Calculated properties

PbMgSSe in R3m, R3m order with 50% unlike pairs | PBEsol | volume per atom: 22.9 A^3/atom
NbPtS₄ in P2/m | MN12-SX | calculated energy gap: 0.00 eV